r²SCAN+rVV10 run on dimer-reconstructed Si(100)-(2×1) surface with each dimer atom capped by one Cl, etch step (*O)(*Si)(*SiCl)SiCl + Cl(g) → Si-Cl-Si, with the radical bridging the two atoms whose bond has parted (Cl• breaking the Si-Si dimer bond; O inserted in one of its back bonds), 1.18 nm² slab cell (remark: its electronic state is in doubt) finished: length of the new Si-Cl bond in the product = 2.20 Å